DFT results

crystal; symmetry; functional; L* value; CIELAB a*; CIELAB b*; chroma (C*ab)
Y2BiSe; R-3m, no. 166; r2SCAN+rVV10; 62; 3; -10; 10
MoZn2; Fd-3m; r²SCAN; 80; -3; -3; 4
La2AgAu3In4; P-4m2, no. 115; r²SCAN; 77; 5; 8; 9
Ta4Nb4Au; I4/mmm, no. 139; r²SCAN; 81; 1; 5; 5
Nb2Ni9Ga; P4/mmm; r²SCAN; 83; 0.00; 0.00; 0.00
HfTiFe; Imma, no. 74; r²SCAN; 81; -2; 4; 4
Ti3Ru4Al; R-3m; r²SCAN; 81; 0.00; -1; 1
Sc4Ni3Ir; Pmmm, no. 47; r²SCAN; 66; 8; 1; 8
La6Mg4Pd13; Im-3m; r²SCAN; 77; -3; 8; 8
Sr2CaPd8Pt; R-3m, no. 166; r²SCAN; 80; 0.00; 5; 5
Ni6ZnAl8; R-3, no. 148; r²SCAN; 74; -3; 9; 10
Ru4Al3P; Pmmm, no. 47; r²SCAN; 67; -2; -10; 10
TaCu2Au3; P4/mmm, no. 123; r²SCAN; 82; 5; 10; 11
HfCu4Be; R3m, no. 160; r²SCAN; 85; -1; 5; 5
Fe5Ir3; Cmmm; r²SCAN; 77; 1; 0.00; 1
Sc4AlGeN2; P-6m2; r²SCAN; 75; 1; 0.00; 1